First-principles data

Experimentally, PbZrO3 (Pbam) has a refractive index of 2.18 (at 589 nm, middle principal value). When PbZrO3 (Cm) is calculated with G0W0+BSE, the n_BSE(589 nm) is 2.600.
When BSi2As (I-42d) (+0.5% biaxial strain in the (100) plane) is calculated with HSE, the unit-cell edge length c is 10.08 Å, the density is 3.622 g/cm³, the average nearest-neighbour interatomic distance is 2.118 Å, the min. Si–1NN distance is 2.027 Å, the maximum distance from Si to its first-shell neighbors is 2.028 Å and the (100) out-of-plane strain is -0.312 %.